Computed values

* stibnite (Sb₂S₃), cell and ions relaxed in r2SCAN+rVV10: DFT (r2SCAN) optical dielectric constant 11.2 [experiment: electronic permittivity 9.5 (along c, 320 K, infrared reflectance)]
* AuI (space group P42/ncm): BLYP (remark: it relaxed far from the starting structure) cell length a 5.676 angstrom, lattice constant c 22.994 angstrom [experiment: a = 4.35 Å (AuI type, tetragonal)]